First-principles data

When Ge_Al in Ti3Cu4Al in Pmm2, no. 25 (substitution level 1/4) is calculated with GGA-PBEsol, the substitution energy is -0.08 eV. We ran GGA-PBEsol on Sc4Co2Cu in R-3m, no. 166 and found that its C33 is 133.8 GPa, its C44 is 50.42 GPa, its Poisson's ratio (Hill) is 0.345, its isotropic aggregate VP is 5.321 km s⁻¹, its transverse acoustic velocity vT in polycrystalline form is 2.589 km s⁻¹ and its Debye temperature from elastic constants is 338.0 K. When a (010) slab of Ga2SSeTe in Cc, no. 9 (13.7 Å thick) is calculated with r²SCAN, the γ_surf is 0.58 J m-2. We ran GGA-PBEsol on CuAuB2S4 in P1, no. 1 and found that its B0 is 69 GPa.